{"formula": "Cr₈Al", "sg": "C2/m", "xc": "r²SCAN", "average Cr-site bond length (14 nearest neighbors) [Å]": 2.624}